Simulation summary

With PBEsol ΔSCF on r2SCAN geometries, we obtain for Hᵢ in cubic Sc₂O₃ (charge -1, atom: Sc with 6 O at 2.07 to 2.26 Å and 1 H at 2.10 Å, 2.1 Å from the defect) (remark: such values missed their lab check, which had only other elements) a Sc 2p BE shift referenced to the same crystallographic site in the pristine host of -0.39 eV and a Sc 2p XPS chemical shift vs. the mean of all scandium sites in the defect-free crystal of -0.41 eV.
Calculations on Sc_Si in diamond cubic Si (charge +1, atom: Sc with 9 Si at 2.57 to 3.18 Å, part of the defect) with HSE06 ΔSCF on r2SCAN geometries (remark: such values missed their lab check, which had only other elements; one k-point can split like atoms by about 0.3 eV) yield a Sc 2p core-level binding energy shift relative to substitutional Sc on the Si site in charge state -1 of 0.95 eV.